ScTiCo2Si2 (P21/c, no. 14) / DFT-r2SCAN / V/N 13.7 Å³/atom